Calculated properties

formula	symmetry	system	method	result
NiFe2	Fm-3m	-	MACE-MPA-0 (machine-learned potential)	min. optical phonon freq. at Γ (imag. as negative) 209.1 1/cm
rock-salt LaAs	Fm-3m	-0.5% uniaxial strain along [111]	GGA-PBEsol	min. optical phonon freq. at Γ (imag. as negative) 129.1 1/cm
TiSi3O8	C2/m	-	GGA-PBE	min. optical phonon freq. at Γ (imag. as negative) 125.6 1/cm; direction-averaged optical dielectric constant 4.587
tetragonal PbTiO3	P4mm	-	WC	min. optical phonon freq. at Γ (imag. as negative) 78.17 1/cm